First-principles data

When KSr2ScSe4 (Cmmm) is calculated with r2SCAN meta-GGA, the ρ is 4.17 g/cm³ and the cohesive energy of the solid is 4.42 eV atom⁻¹.
When FeTlS2 (Ima2) is calculated with r2SCAN meta-GGA, the ρ is 5.44 g/cm³, the decomposition energy (negative if stable) is 25 meV per atom and the cohesive energy of the solid is 3.72 eV atom⁻¹. In the lab, FeTlS2 (raguinite) shows a density of 6.4 g/cm³ (measured specific gravity).
When hexagonal Na3P (P6_3/mmc) is calculated with r2SCAN+rVV10, the ρ is 1.83 g/cm³, the decomposition energy (negative if stable) is -176 meV per atom and the cohesive energy of the solid is 2.22 eV atom⁻¹. Experiment gives it a density of 1.74 g/cm³ (hexagonal, calculated density).
When FeLi4Cl6F (F-43m) is calculated with r2SCAN+U, the ρ is 2.03 g/cm³ and the decomposition energy (negative if stable) is 39 meV per atom.
When TiPd2BO5 (P4/nmm) is calculated with r2SCAN meta-GGA, the ρ is 6.15 g/cm³, the decomposition energy (negative if stable) is 261 meV per atom, the cohesive energy of the solid is 5.45 eV atom⁻¹ and the density of states at the Fermi energy is 0.19 per eV per atom.
We ran r2SCAN meta-GGA on ScNi2H6 (P63/mcm) (no spin) and found that its ρ is 4.49 g/cm³, its cohesive energy of the solid is 3.34 eV atom⁻¹ and its density of states at the Fermi energy is 0.092 per eV per atom.
We ran r2SCAN+U on KFeCrO4 (Cc) and found that its ρ is 3.09 g/cm³ and its decomposition energy (negative if stable) is 120 meV per atom.
When Ti2V3N2H4 (I4/mmm) is calculated with DFT (PBE), the ρ is 5.12 g/cm³, the decomposition energy (negative if stable) is 36 meV per atom, the cohesive energy of the solid is 4.95 eV atom⁻¹ and the density of states at the Fermi energy is 0.43 per eV per atom.
When Al8Mo3 (C2/m) is calculated with DFT (PBE), the ρ is 5.01 g/cm³, the decomposition energy (negative if stable) is -16 meV per atom, the cohesive energy of the solid is 4.54 eV atom⁻¹ and the density of states at the Fermi energy is 0.04 per eV per atom. Measurements on it find a density of 5.049 g/cm³ (monoclinic, phase stable above 1403 K, X-ray).
We ran r2SCAN meta-GGA on Al3BC3 (P6_3/mmc) and found that its ρ is 2.67 g/cm³, its decomposition energy (negative if stable) is 6 meV per atom and its cohesive energy of the solid is 5.90 eV atom⁻¹. Experiment gives Al3BC3 (phase not stated) a density of 2.58 g/cm³ (ceramic).
We ran r2SCAN+rVV10 on GdLaO2Br2 (P4mm) and found that its ρ is 6.55 g/cm³, its decomposition energy (negative if stable) is 17 meV per atom and its cohesive energy of the solid is 6.12 eV atom⁻¹.
When ZrGeTe (P4/nmm) is calculated with DFT (PBEsol), the ρ is 7.66 g/cm³ and the density of states at the Fermi energy is 0.22 per eV per atom. Measurements on it find a density of 7.66 g/cm³ (tetragonal, X-ray density).
We ran r2SCAN+rVV10 on EuCaN (R3m) and found that its ρ is 4.75 g/cm³, its decomposition energy (negative if stable) is 10 meV per atom, its cohesive energy of the solid is 4.08 eV atom⁻¹ and its density of states at the Fermi energy is 0.98 per eV per atom.
We ran r2SCAN+U on In3Ni2Li3O8 (F222) and found that its ρ is 6.13 g/cm³ and its decomposition energy (negative if stable) is 24 meV per atom.
When Be3OF4 (Amm2) is calculated with r2SCAN meta-GGA, the ρ is 2.65 g/cm³, the decomposition energy (negative if stable) is 38 meV per atom and the cohesive energy of the solid is 5.53 eV atom⁻¹.
We ran r2SCAN meta-GGA on Al7Au2Mo (I4/mmm) and found that its ρ is 6.67 g/cm³, its decomposition energy (negative if stable) is 143 meV per atom, its cohesive energy of the solid is 4.05 eV atom⁻¹ and its density of states at the Fermi energy is 0.30 per eV per atom.
We ran r2SCAN meta-GGA on Co3VB2 (P6/mmm) and found that its ρ is 7.28 g/cm³, its decomposition energy (negative if stable) is 255 meV per atom, its cohesive energy of the solid is 5.35 eV atom⁻¹ and its density of states at the Fermi energy is 0.47 per eV per atom.
When LiTlF4 (I41/a) is calculated with r2SCAN meta-GGA, the ρ is 6.76 g/cm³, the decomposition energy (negative if stable) is -35 meV per atom and the cohesive energy of the solid is 3.63 eV atom⁻¹.
We ran r2SCAN+rVV10 on Pt3Rb2Te4 (Fddd) and found that its ρ is 7.53 g/cm³, its decomposition energy (negative if stable) is 29 meV per atom and its cohesive energy of the solid is 4.01 eV atom⁻¹.
When HfOsSi (P-62m) is calculated with r2SCAN meta-GGA, the ρ is 14.08 g/cm³, the cohesive energy of the solid is 7.27 eV atom⁻¹ and the density of states at the Fermi energy is 0.40 per eV per atom.
When Ruddlesden-Popper Fe2La2BaO7 is calculated with r2SCAN+rVV10, the ρ is 6.68 g/cm³, the decomposition energy (negative if stable) is -14 meV per atom and the cohesive energy of the solid is 6.27 eV atom⁻¹.
When CrBa2F6 (P-1) is calculated with DFT (PBEsol), the ρ is 5.32 g/cm³.
We ran r2SCAN meta-GGA on NbN (P-6m2) and found that its ρ is 7.77 g/cm³, its decomposition energy (negative if stable) is 71 meV per atom, its cohesive energy of the solid is 6.88 eV atom⁻¹ and its density of states at the Fermi energy is 0.16 per eV per atom. In experiments on NbN (B1 (NaCl), Fm-3m), the density is 8.43 g/cm³. In experiments on NbN (phase not stated), the cohesive energy is 347 kcal/mol.
When Fe3CsO4 (P-42c) is calculated with r2SCAN+U, the ρ is 3.60 g/cm³ and the decomposition energy (negative if stable) is 130 meV per atom.